crystal  space group  system  theory  result
Zr3Ni4Bi4  I-42m  -  HSE06  calculated smallest direct gap 1.27 eV; calculated band gap with SOC 0.58 eV
CuAlTe<sub>4</sub>  P2<sub>1</sub>/c  spin-paired calculation  r2SCAN+rVV10  calculated smallest direct gap 0.81 eV
Y<sub>2</sub>Zr<sub>2</sub>O<sub>2</sub>N<sub>2</sub>I<sub>3</sub>F  P-3m1  -  HSE06  calculated smallest direct gap 2.74 eV; calculated band gap with SOC 1.23 eV
MgBe<sub>3</sub>TiB<sub>3</sub>P<sub>3</sub>O<sub>18</sub>  P31c  -  HSE06  calculated smallest direct gap 4.43 eV; D<sub>calc</sub> 2.79 g/cm^3; formation energy with respect to competing phases 73 meV per atom
Ta<sub>2</sub>NiO<sub>4</sub>Se<sub>2</sub>  C2/c  -  r2SCAN  calculated smallest direct gap 0.54 eV
LaMgTiN3  Imm2  -  r2SCAN  calculated smallest direct gap 1.32 eV
TlMg<sub>2</sub>OsO<sub>6</sub>  C2  -  HSE06  calculated smallest direct gap 2.24 eV; D<sub>calc</sub> 7.54 g/cm^3
NpZrO<sub>4</sub>  I4<sub>1</sub>/amd  -  HSE06  calculated smallest direct gap 3.24 eV; D<sub>calc</sub> 9.03 g/cm^3; formation energy with respect to competing phases 70 meV per atom